First-principles data

## LiAgMgSiS4 (Pc)
r2SCANh results
volume per atom: 20.9 Å3/atom

## BeB₂O₄(102) surface (Pna2₁, orthorhombic)
r²SCAN results
remark: may be polar
surface energy: 1.52 J m-2